hybrid DFT (HSE06) run on CsK2InF4 (Cm) finished: energy of mixing from Cs3InF4 and K3InF4 in the R3m structure = 26.27 meV/atom